Formula; Case; Method; Shortest bond from adsorbate Sb to surface Cu [Å]; Shortest bond from adsorbate N to surface Cu [Å]; Maximum change in Sb–N bond length upon adsorption [Å]; Maximum change in C–N bond length upon adsorption [Å]; Maximum change in C–H bond length upon adsorption [Å]
Sb(NMe2)3 adsorbed on bare Cu(111); not dissociated, surface concentration 1.14E14 cm-2; r2SCAN+rVV10; 2.56; 2.02; 0.325; 0.015; 0.011